DFT results

crystal, symmetry, case, functional, calculated E_gap [eV]
BiAu4In2Sb, "Amm2, #38", "ε = +1.6% along [010], all other strain components zero", r2SCAN meta-GGA, 0.00